Relaxed structures from a DFT study of Si on Hf's site near the interface of amorphous HfO2 on amorphous In3GaZn2O8

They can include metastable forms and reference structures, such as a clean host or a free molecule. Learned potentials proposed many of the starting structures, and made any amorphous part.

A periodic cell (Ga10Hf39In30O160SiZn20, charge +2), relaxed in r2SCAN:
260
Lattice="11 0 0 0 11 0 0 0 26.6804" pbc="T T T"
O 4.368 5.755 0.321
In 1.728 9.265 0.271
O 5.097 10.992 0.491
Ga 0.814 4.088 0.728
O 3.476 8.267 0.723
In 9.605 1.83 0.93
O 10.502 5.404 0.918
Zn 5.07 1.851 1.066
O 0.391 7.792 1.12
O 7 5.261 1.404
Zn 6.885 7.354 1.401
O 7.429 9.673 1.471
O 8.829 7.322 1.554
In 9.607 9.372 1.794
O 0.545 2.62 1.883
O 0.698 10.21 1.918
In 1.864 0.966 1.997
O 1.922 5.022 2.013
In 4.877 9.492 1.951
In 3.653 6.494 2.095
Zn 7.225 0.39 2.338
In 8.863 5.257 2.342
O 3.557 2.169 2.402
Zn 5.901 4.081 2.417
Ga 0.722 6.453 2.392
O 9.235 0.403 2.473
O 6.372 2.222 2.575
O 9.102 3.187 2.775
O 5.392 7.585 2.758
O 3.148 10.421 2.923
Zn 3.011 3.792 3.32
O 2.117 7.319 3.286
O 4.591 4.998 3.455
O 5.811 10.642 3.581
O 10.511 5.897 3.667
In 1.565 9.237 3.686
Zn 4.323 0.877 3.761
In 10.971 3.43 3.933
O 10.257 9.061 3.902
Zn 7.73 2.412 4.005
O 0.71 1.304 4.163
O 7.888 5.597 4.255
In 9.983 0.125 4.476
In 5.771 6.539 4.639
In 9.252 7.349 4.714
O 1.857 3.821 4.884
O 7.285 8.038 4.942
O 8.035 0.638 4.977
O 3.609 1.368 5.444
In 6.672 9.895 5.376
O 9.81 3.71 5.629
O 7.081 3.038 5.746
O 3.861 6.864 5.733
O 1.857 9.217 5.738
Ga 8.064 4.63 5.879
In 1.633 1.382 6.062
In 2.62 5.235 6.256
O 6.279 5.442 6.345
O 10.801 0.097 6.439
O 4.766 9.671 6.382
Ga 3.353 8.439 6.529
O 9.874 7.917 6.628
Ga 4.269 0.392 6.868
Zn 5.482 3.503 6.918
Zn 0.32 9.18 6.925
In 7.669 1.341 6.996
O 7.594 10.255 7.276
O 5.606 1.485 7.45
O 3.78 4.143 7.544
O 8.793 5.306 7.499
O 1 5.64 7.477
In 10.607 4.056 7.598
O 0.938 2.367 7.81
O 2.733 0.329 7.856
O 9.133 2.336 8.045
Ga 9.055 7.061 7.992
Zn 6.158 6.053 8.104
O 2.792 8.129 8.278
In 10.582 0.754 8.414
O 6.275 4.055 8.814
O 7.41 7.505 8.785
O 0.397 9.773 8.823
Zn 1.494 6.724 9.014
Zn 2.243 1.926 9.245
In 7.085 9.636 9.177
Zn 5.471 1.249 9.473
O 10.18 7.087 9.498
In 2.76 9.828 9.495
O 7.366 1.045 9.614
In 8.028 3.363 9.618
In 4.217 4.371 9.631
O 5.05 6.412 9.722
O 5.095 10.297 9.685
O 10.111 4.178 9.759
O 4.033 2.32 9.931
O 2.531 5.61 10.285
Ga 10.685 8.853 10.285
O 10.434 0.983 10.426
O 8.921 9.568 10.391
O 2.205 0.43 10.647
Ga 9.758 5.733 10.715
O 1.288 7.95 10.804
O 1.672 3.029 10.896
In 6.728 6.85 10.866
O 7.934 5.198 11.008
In 8.56 0.626 11.235
In 3.6 7.149 11.2
In 10.724 2.815 11.449
O 6.66 8.879 11.365
O 3.551 9.137 11.532
O 8.568 2.722 11.643
Ga 5.152 10.064 11.661
O 4.171 4.104 11.878
Zn 0.849 0.087 11.967
In 3.383 1.889 11.994
In 2.057 4.684 12.196
O 9.412 6.911 12.247
O 5.308 0.884 12.281
O 10.842 4.95 12.299
O 10.711 9.463 12.267
O 5.382 6.694 12.541
In 8.578 8.911 12.587
Zn 7.933 4.078 12.807
O 10.794 1.37 13.041
In 1.116 8.087 12.999
O 7.952 10.887 13.03
Ga 4.982 5.005 13.205
O 2.626 6.528 13.168
O 2.432 0.437 13.386
Si 10.073 5.931 13.435
O 2.165 3.108 13.525
O 5.228 9.783 13.661
O 6.403 4.047 13.833
Zn 5.815 7.942 14.039
Hf 6.253 0.483 14.224
O 7.718 7.934 14.171
O 9.077 4.967 14.301
O 0.005 6.844 14.324
Zn 3.385 10.037 14.315
Zn 9.7 0.675 14.565
Hf 1.299 1.701 14.618
O 2.097 8.593 14.79
O 4.313 5.241 14.906
O 5.145 1.981 15.165
O 10.531 2.537 15.326
O 7.999 0.654 15.382
Hf 3.074 6.815 15.41
O 0.351 10.86 15.377
Zn 8.088 6.78 15.6
O 4.78 7.931 15.703
Hf 5.758 3.963 15.836
O 5.768 10.763 16.108
O 2.411 2.216 16.213
O 3.074 10.644 16.194
Hf 9.444 3.809 16.301
O 7.547 3.031 16.359
O 1.943 5.516 16.407
O 6.682 5.652 16.436
Hf 1.313 9.698 16.671
Hf 4.212 1.172 16.841
O 9.518 5.932 16.892
O 7.533 8.087 17.06
Hf 5.705 9.047 17.174
Hf 7.768 1.081 17.306
O 4.436 3.61 17.325
O 2.466 7.883 17.378
O 10.775 8.299 17.359
O 0.155 4.175 17.539
Hf 2.147 3.537 17.713
O 9.421 10.819 17.665
Hf 0.797 6.5 17.834
O 8.808 5.108 17.911
O 9.294 2.313 18.066
O 5.9 1.426 18.184
Hf 9.009 8.899 18.31
Hf 6.888 6.262 18.363
O 1.285 10.744 18.429
O 5.249 7.504 18.493
O 4.43 10.048 18.502
O 7.167 10.16 18.506
O 3.344 1.981 18.641
O 2.176 5.16 18.972
O 0.92 2.272 19.052
Hf 10.526 0.671 19.159
O 6.068 4.79 19.242
Hf 5.17 3.042 19.418
Hf 10.234 3.755 19.415
Hf 3.534 8.272 19.422
O 10.704 5.896 19.538
O 8.319 7.288 19.471
O 1.44 7.743 19.741
O 10.016 9.554 19.945
Hf 2.475 0.789 20.067
Hf 5.911 10.812 20.05
O 6.787 2.392 20.431
O 8.643 4.535 20.475
O 9.81 2.018 20.602
O 4.475 1.128 20.698
O 2.662 9.787 20.72
Hf 1.517 5.826 20.772
O 3.602 6.729 20.752
O 5.058 9.157 20.89
O 0.598 0.264 20.966
O 4.288 3.77 21.126
O 0.417 4.038 21.126
Hf 9.268 6.349 21.099
Hf 0.655 9.144 21.197
O 7.313 10.697 21.42
O 2.258 1.994 21.723
Hf 7.53 3.48 21.878
O 0.062 7.017 21.902
Hf 0.245 2.152 22.099
O 8.033 7.624 22.079
Hf 4.414 5.54 22.245
O 6.428 5.209 22.319
Hf 4.13 2.2 22.641
O 2.272 5.653 22.619
Hf 3.893 9.167 22.588
Hf 8.191 9.534 22.67
O 1.95 8.593 22.803
O 10.214 9.444 22.778
O 8.861 5.316 22.962
O 4.162 0.073 23.095
O 6.211 2.385 23.163
O 8.944 2.598 23.173
O 4.834 7.408 23.275
O 4.064 4.08 23.633
O 0.587 0.688 23.718
O 0.444 3.264 23.819
Hf 7.263 6.582 23.767
Hf 1.35 6.92 23.869
O 8.614 10.922 24.246
O 7.274 8.643 24.27
Hf 9.726 4.228 24.501
Hf 7.528 1.708 24.597
O 3.211 1.872 24.559
Hf 10.501 10.262 24.699
O 3.75 9.22 24.84
O 6.124 0.216 24.885
O 10.931 5.918 24.899
O 5.763 5.806 24.974
O 2.802 6.348 25.088
Hf 4.12 0.144 25.244
O 0.582 8.521 25.245
Hf 1.168 1.913 25.263
O 8.019 3.52 25.378
O 8.433 6.224 25.421
Hf 3.852 4.33 25.604
Hf 4.506 7.405 25.579
Hf 7.269 9.928 26.08
O 10.847 0.573 26.203
O 10.565 3.14 26.176
O 9.276 9.151 26.213
O 2.152 3.535 26.274
Zn 6.759 4.667 26.269
Hf 10.013 7.118 26.348
O 5.278 3.166 26.38
O 2.391 0.321 26.508
O 7.922 0.995 26.594
O 6.042 8.306 26.574

A periodic cell (Ga10Hf39In30O160SiZn20), relaxed in r2SCAN:
260
Lattice="11 0 0 0 11 0 0 0 26.6804" pbc="T T T"
O 4.413 5.769 0.29
In 1.754 9.243 0.266
O 5.094 0.024 0.52
O 3.516 8.268 0.709
Ga 0.811 4.074 0.758
In 9.604 1.825 0.94
O 10.51 5.395 0.912
Zn 5.073 1.873 1.12
O 0.437 7.762 1.114
O 7.045 5.277 1.363
Zn 6.91 7.366 1.382
O 7.427 9.684 1.449
O 8.857 7.335 1.53
In 9.617 9.379 1.778
O 0.586 2.606 1.927
O 0.707 10.191 1.901
In 1.876 0.945 2.013
O 1.964 5.059 1.954
In 4.885 9.508 1.956
In 3.68 6.512 2.075
Zn 7.229 0.401 2.338
In 8.896 5.258 2.337
O 3.577 2.142 2.449
Zn 5.953 4.118 2.406
Ga 0.757 6.448 2.414
O 9.243 0.396 2.468
O 6.458 2.268 2.503
O 5.417 7.6 2.731
O 9.155 3.193 2.761
O 3.139 10.396 2.933
Zn 3.045 3.811 3.276
O 2.144 7.338 3.285
O 4.627 5.02 3.419
O 5.785 10.69 3.561
O 10.511 5.93 3.657
In 1.538 9.237 3.696
Zn 4.236 0.834 3.863
O 10.256 9.067 3.875
Zn 7.762 2.459 3.976
In 0.007 3.35 4.001
O 7.891 5.602 4.234
O 0.714 1.23 4.252
In 9.944 0.106 4.503
In 5.769 6.565 4.651
In 9.231 7.361 4.668
O 1.869 3.96 4.76
O 8.008 0.69 4.923
O 7.278 8.088 4.861
In 6.646 9.932 5.348
O 3.52 1.302 5.533
O 9.781 3.623 5.636
O 7.037 3.091 5.686
O 3.834 6.896 5.668
O 1.844 9.319 5.753
Ga 8.083 4.639 5.871
In 1.556 1.03 6.224
In 2.615 5.235 6.23
O 6.324 5.508 6.36
O 4.759 9.677 6.365
Ga 3.346 8.453 6.52
O 10.639 10.987 6.504
O 9.88 7.883 6.56
In 7.654 1.44 6.94
Zn 5.508 3.566 6.94
Ga 4.293 0.386 6.96
Zn 0.302 9.116 6.974
O 7.504 10.366 7.209
O 5.604 1.551 7.451
O 3.835 4.244 7.535
O 8.825 5.246 7.483
O 0.994 5.481 7.456
In 10.584 3.926 7.689
O 2.748 0.221 7.917
O 0.85 2.194 7.86
Ga 9.114 6.995 7.941
O 9.081 2.328 8.102
Zn 6.242 6.039 8.168
O 2.764 8.05 8.227
In 10.297 0.556 8.546
O 7.486 7.515 8.71
O 0.453 9.718 8.847
O 6.323 4.078 8.853
Zn 1.441 6.654 8.97
In 7.065 9.62 9.092
Zn 2.118 1.905 9.307
O 10.401 6.988 9.277
Zn 5.494 1.31 9.482
In 2.594 9.725 9.522
In 4.262 4.401 9.624
O 5.14 10.363 9.594
O 9.02 10.041 9.733
In 8.049 3.367 9.819
O 5.163 6.427 9.799
O 7.338 1.32 9.852
O 3.985 2.353 9.86
O 10.105 4.225 9.911
Ga 10.445 8.756 10.221
O 2.571 5.601 10.258
O 10.449 1.197 10.484
O 2.245 0.404 10.697
Ga 9.748 5.865 10.786
O 1.285 8.014 10.751
In 6.884 6.975 10.938
O 1.677 2.991 11.004
O 7.944 5.195 11.177
In 3.626 7.152 11.176
O 9.03 7.566 11.235
In 8.606 0.601 11.328
O 6.762 9.049 11.298
O 3.602 9.149 11.422
Ga 5.201 10.074 11.569
In 10.737 2.912 11.747
Zn 0.705 0.173 11.763
In 3.458 1.838 11.901
O 8.632 2.724 11.904
O 4.082 4.006 12.022
O 10.57 9.59 12.009
In 2.024 4.725 12.179
O 5.374 0.866 12.252
O 10.841 5.439 12.365
O 5.337 6.712 12.516
In 1.048 8.227 12.823
Zn 8.043 4.214 12.945
In 8.683 8.776 12.91
O 10.725 1.19 13.088
O 2.541 6.567 13.111
O 8.014 10.795 13.143
Ga 4.984 5.033 13.214
O 2.58 0.784 13.518
O 1.208 3.44 13.585
O 5.128 9.771 13.618
O 10.217 7.516 13.786
O 6.432 4.162 13.889
Si 10.48 5.917 13.952
Zn 5.598 7.924 14.081
Hf 6.196 0.427 14.219
O 7.479 7.74 14.2
Zn 3.274 10.117 14.304
O 9.232 4.947 14.389
Zn 9.554 0.581 14.591
Hf 1.124 1.759 14.618
O 1.987 8.678 14.588
O 4.191 5.182 14.888
O 5.151 1.97 15.142
O 0.613 5.951 15.126
O 10.278 2.414 15.381
Hf 2.797 6.718 15.352
O 0.238 10.871 15.39
O 7.86 0.591 15.503
Zn 8.074 6.744 15.673
O 4.52 7.878 15.727
Hf 5.684 3.958 15.82
O 5.561 10.671 16.042
O 2.376 2.212 16.15
O 2.943 10.577 16.267
O 7.468 3.05 16.428
Hf 9.365 3.777 16.355
O 6.611 5.6 16.531
Hf 1.157 9.682 16.683
Hf 4.119 1.137 16.775
O 2.281 5.402 16.87
O 9.351 5.828 16.856
O 1.899 7.78 16.962
O 7.371 8.086 17.099
Hf 5.532 8.998 17.124
O 4.418 3.523 17.338
Hf 0.325 6.353 17.301
O 10.451 8.315 17.292
Hf 7.722 1.14 17.39
O 0.142 4.126 17.508
Hf 2.211 3.568 17.694
O 9.344 10.856 17.789
O 9.21 2.429 18.135
O 5.81 1.38 18.165
Hf 6.752 6.265 18.393
Hf 8.855 8.898 18.364
O 5.146 7.445 18.508
O 7.082 10.177 18.51
O 1.182 10.623 18.533
O 3.29 1.835 18.581
O 4.39 9.971 18.563
O 0.844 2.149 19.141
O 6.098 4.679 19.244
Hf 10.465 0.579 19.291
Hf 5.053 3 19.399
O 10.858 5.845 19.386
O 8.318 7.145 19.413
Hf 10.376 3.668 19.468
O 2.491 4.445 19.455
Hf 3.687 8.325 19.69
O 1.679 7.774 19.862
O 9.959 9.45 20.026
Hf 2.417 0.79 20.088
Hf 5.935 10.909 20.056
O 6.757 2.202 20.345
O 8.683 4.489 20.361
Hf 1.671 5.779 20.634
O 4.417 1.137 20.701
O 9.749 1.99 20.682
O 3.777 6.597 20.751
O 2.7 9.862 20.875
Hf 9.365 6.28 21.041
O 5.092 9.175 20.999
O 0.557 0.219 21.058
O 4.5 3.708 21.246
O 0.336 4.056 21.226
Hf 0.704 9.087 21.211
O 7.358 10.666 21.39
Hf 7.546 3.37 21.738
O 2.243 2.015 21.752
O 0.115 6.997 21.844
O 8.117 7.572 22.009
Hf 0.23 2.148 22.153
O 6.529 5.168 22.299
Hf 4.503 5.506 22.316
O 2.311 5.612 22.542
Hf 8.271 9.482 22.607
Hf 4.132 2.196 22.663
Hf 3.897 9.221 22.703
O 10.276 9.378 22.817
O 8.974 5.312 22.915
O 1.983 8.564 22.857
O 6.255 2.341 23.116
O 8.954 2.598 23.143
O 4.2 0.118 23.153
O 4.837 7.43 23.298
O 4.075 4.055 23.681
Hf 7.37 6.542 23.723
O 0.614 0.671 23.754
Hf 1.375 6.842 23.798
O 0.452 3.24 23.871
O 7.369 8.604 24.213
O 8.651 10.897 24.201
Hf 9.73 4.231 24.502
Hf 7.566 1.684 24.556
O 3.219 1.882 24.616
Hf 10.528 10.229 24.705
O 6.157 0.195 24.89
O 5.83 5.81 24.919
O 10.993 5.88 24.91
O 3.779 9.249 24.882
O 2.845 6.313 25.038
Hf 4.152 0.179 25.302
Hf 1.171 1.889 25.305
O 0.605 8.481 25.251
O 8.023 3.495 25.359
O 8.517 6.163 25.378
Hf 4.551 7.386 25.547
Hf 3.826 4.315 25.632
Hf 7.32 9.912 26.048
O 10.855 0.546 26.223
O 10.566 3.124 26.208
Zn 6.756 4.644 26.244
O 9.307 9.134 26.204
O 2.149 3.51 26.313
Hf 10.078 7.1 26.342
O 5.27 3.173 26.407
O 2.4 0.311 26.538
O 6.093 8.297 26.515
O 7.966 0.968 26.553

A periodic cell (Ga10Hf39In30O160SiZn20, charge +2), relaxed in HSE06:
260
Lattice="11 0 0 0 11 0 0 0 26.6804" pbc="T T T"
O 4.409 5.794 0.322
In 1.742 9.256 0.271
O 5.1 0.008 0.479
Ga 0.833 4.088 0.738
O 3.507 8.303 0.703
In 9.63 1.835 0.934
O 10.513 5.406 0.905
Zn 5.103 1.864 1.083
O 0.417 7.793 1.096
O 7.066 5.293 1.396
Zn 6.909 7.377 1.412
O 8.86 7.36 1.547
O 7.443 9.705 1.462
In 9.625 9.409 1.773
In 1.915 0.953 1.936
O 0.622 2.605 1.902
O 1.963 5.081 1.937
In 4.883 9.527 1.947
O 0.719 10.219 1.89
In 3.683 6.539 2.089
In 8.917 5.261 2.343
Zn 7.24 0.409 2.358
O 3.591 2.151 2.419
Zn 5.947 4.128 2.402
Ga 0.753 6.47 2.382
O 9.26 0.419 2.46
O 6.463 2.279 2.502
O 9.196 3.205 2.764
O 5.403 7.63 2.752
O 3.138 10.417 2.905
Zn 3.045 3.831 3.234
O 2.137 7.37 3.248
O 4.631 5.042 3.421
O 10.515 5.972 3.635
O 5.781 10.693 3.565
In 1.553 9.259 3.678
Zn 4.234 0.856 3.833
O 10.269 9.097 3.865
Zn 7.783 2.463 3.957
In 0.037 3.336 3.985
O 7.921 5.609 4.237
O 0.693 1.246 4.272
In 9.952 0.113 4.495
In 5.777 6.565 4.649
In 9.246 7.383 4.63
O 1.884 3.973 4.738
O 8.02 0.676 4.909
O 7.293 8.076 4.87
In 6.657 9.915 5.319
O 3.515 1.261 5.528
O 9.828 3.643 5.628
O 7.089 3.088 5.687
O 3.835 6.878 5.681
O 1.871 9.328 5.741
Ga 8.12 4.643 5.851
In 1.563 0.979 6.189
In 2.64 5.208 6.22
O 6.346 5.499 6.342
O 4.787 9.645 6.356
O 9.93 7.851 6.522
Ga 3.356 8.439 6.521
O 10.653 10.98 6.512
Ga 4.337 0.352 6.917
In 7.675 1.426 6.91
Zn 5.539 3.581 6.91
Zn 0.312 9.12 6.949
O 7.505 10.366 7.188
O 5.614 1.552 7.422
O 3.861 4.237 7.54
O 8.839 5.229 7.486
O 1.054 5.425 7.49
In 10.621 3.891 7.631
O 2.798 0.176 7.897
O 0.898 2.149 7.871
Ga 9.177 6.978 7.902
O 9.12 2.265 8.083
Zn 6.349 6.032 8.146
O 2.792 8.054 8.248
In 10.354 0.55 8.569
O 7.577 7.526 8.715
O 6.348 4.06 8.846
O 0.472 9.709 8.853
Zn 1.507 6.627 8.978
Zn 2.325 1.75 9.103
In 7.104 9.643 9.06
O 10.441 6.971 9.259
Zn 5.488 1.371 9.435
In 2.566 9.723 9.534
In 4.318 4.442 9.604
O 5.18 10.429 9.56
O 7.336 1.351 9.846
In 8.081 3.357 9.756
O 10.156 4.151 9.813
O 5.277 6.426 9.778
O 9.073 10.042 9.775
O 3.949 2.419 9.903
O 2.643 5.616 10.33
Ga 10.51 8.751 10.267
O 10.492 1.145 10.549
O 2.257 0.487 10.662
Ga 9.809 5.843 10.673
O 1.274 8.027 10.786
In 7.04 7.04 10.896
O 8.042 5.218 11.102
In 3.826 7.193 11.095
O 6.784 9.087 11.192
In 8.571 0.579 11.281
O 9.183 7.595 11.3
O 3.628 9.176 11.357
Ga 5.238 10.103 11.492
In 10.731 2.928 11.593
Zn 0.798 0.265 11.888
In 3.506 1.827 11.937
O 8.669 2.705 11.866
O 1.729 3.005 11.918
O 4.202 4.059 12.016
O 10.805 5.214 12.165
O 10.746 9.617 12.182
O 5.404 0.876 12.254
In 2.209 4.904 12.343
O 5.557 6.725 12.461
Zn 8.188 4.236 12.893
In 1.242 8.243 12.87
O 2.875 6.804 13.037
In 8.987 8.769 13.018
Ga 5.2 5.051 13.136
O 8.133 10.787 13.138
O 10.928 1.387 13.253
O 2.601 0.615 13.483
O 5.218 9.74 13.537
Si 10.742 5.678 13.773
O 10.554 7.286 13.84
O 6.616 4.213 13.884
Zn 5.805 7.944 14
Hf 6.228 0.409 14.196
O 7.696 7.761 14.166
O 1.211 5.262 14.263
O 9.488 4.84 14.425
Zn 3.442 10.021 14.384
Zn 9.542 0.676 14.545
O 4.332 5.186 14.788
O 2.075 8.579 14.8
Hf 1.232 1.248 14.89
O 5.242 2.01 15.089
Hf 3.053 6.703 15.273
O 0.154 10.613 15.404
O 7.844 0.525 15.506
O 10.529 2.276 15.591
Zn 8.128 6.75 15.666
O 4.708 7.88 15.651
Hf 5.839 3.972 15.794
O 5.372 10.663 15.945
O 2.423 2.461 16.017
O 2.709 10.943 16.099
Hf 9.538 3.764 16.343
O 7.614 3.026 16.352
O 6.676 5.652 16.465
O 2.144 5.588 16.648
Hf 4.174 1.297 16.724
Hf 1.263 9.598 16.772
O 9.514 5.917 16.932
O 7.513 8.089 17.066
Hf 5.655 9.019 17.141
O 4.488 3.554 17.262
Hf 7.787 1.147 17.381
O 10.731 8.259 17.417
O 2.427 8 17.476
O 0.195 4.213 17.562
Hf 2.17 3.602 17.677
O 9.384 10.833 17.752
O 8.818 5.09 17.906
Hf 0.851 6.529 17.965
O 5.864 1.411 18.093
O 9.299 2.337 18.164
Hf 6.879 6.247 18.385
Hf 8.959 8.906 18.35
O 7.096 10.163 18.437
O 5.235 7.492 18.465
O 4.391 9.997 18.468
O 1.228 10.722 18.458
O 3.306 1.976 18.556
O 0.908 2.256 19.068
O 2.168 5.085 19.088
Hf 10.503 0.683 19.217
O 6.042 4.77 19.232
Hf 5.162 3.014 19.398
Hf 3.537 8.261 19.448
Hf 10.267 3.76 19.459
O 8.301 7.279 19.485
O 10.708 5.887 19.59
O 1.444 7.697 19.782
Hf 2.451 0.798 20.033
O 9.999 9.523 19.981
Hf 5.868 10.773 20.015
O 6.794 2.368 20.371
O 8.653 4.535 20.488
O 4.46 1.127 20.63
O 9.816 2.03 20.661
O 2.647 9.789 20.706
O 3.609 6.709 20.78
Hf 1.525 5.802 20.853
O 5.034 9.134 20.868
O 0.597 0.259 20.984
O 4.329 3.75 21.137
Hf 9.274 6.345 21.131
O 0.416 4.036 21.181
Hf 0.652 9.144 21.22
O 7.301 10.643 21.347
O 2.269 1.988 21.703
Hf 7.525 3.459 21.852
O 0.072 7.009 21.942
Hf 0.267 2.146 22.13
O 8.046 7.631 22.084
O 6.454 5.207 22.313
Hf 4.441 5.529 22.267
Hf 4.138 2.192 22.635
Hf 3.897 9.161 22.595
O 2.3 5.653 22.675
Hf 8.199 9.547 22.653
O 1.961 8.591 22.802
O 10.222 9.446 22.786
O 8.877 5.333 22.972
O 4.197 0.069 23.069
O 6.224 2.369 23.131
O 8.929 2.625 23.18
O 4.857 7.413 23.267
O 4.086 4.062 23.646
O 0.595 0.694 23.724
O 0.437 3.26 23.842
Hf 7.279 6.594 23.769
Hf 1.362 6.936 23.905
O 8.625 10.941 24.211
O 7.298 8.66 24.254
O 3.21 1.845 24.535
Hf 9.726 4.245 24.518
Hf 7.544 1.721 24.594
Hf 10.503 10.274 24.705
O 3.774 9.226 24.813
O 6.14 0.232 24.882
O 10.945 5.929 24.913
O 5.772 5.815 24.96
O 2.825 6.369 25.111
Hf 4.138 0.146 25.234
O 0.601 8.543 25.241
Hf 1.183 1.92 25.269
O 8.026 3.528 25.385
O 8.451 6.225 25.41
Hf 3.861 4.369 25.616
Hf 4.537 7.426 25.584
Hf 7.289 9.948 26.077
O 10.865 0.584 26.198
O 10.58 3.143 26.2
O 9.293 9.17 26.203
O 2.169 3.534 26.266
Zn 6.768 4.682 26.274
O 5.267 3.202 26.401
Hf 10.018 7.124 26.367
O 2.406 0.311 26.496
O 7.967 0.999 26.561
O 6.08 8.318 26.557
